NV⁻ in diamond, 2.27% ¹³C
functional: r²SCAN hyperfine tensors in a cluster-correlation expansion (single nuclei)
T2* (Ramsey): 0.504 µs